{"compound": "LaAuSb", "space_group": "P63/mmc, #194", "method": "r2SCAN+rVV10", "interband ε2 (3 eV)": 15, "interband ε2 (5 eV)": 8.5}